Computed values

HSE06 predicts that a Ru vacancy in a stack of amorphous Al2O3 between Ru(0001) electrodes (4.2 Å inside the electrode from interface 1, at a site bonded to 12 Ru, 10.5×10¹³ per cm²) (remark: one site in one model; run without spin; only its sign was checked against measurements) has a shift of the metal/oxide barrier for electrons (positive toward higher effective work function) of 0.00 eV.
LAK predicts that La on Hf's site in a stack of amorphous HfO2 between TiN(001) electrodes (2.5 Å from the electrode's outer plane at interface 1, at a site bonded to 1 N + 5 O, 8.6×10¹³ per cm²) (remark: one site in one model; includes a wider rearrangement of the stack; another form of the defect shifts it differently; only its sign was checked against measurements) has a shift of the metal/oxide barrier for electrons (positive toward higher effective work function) of 0.40 eV.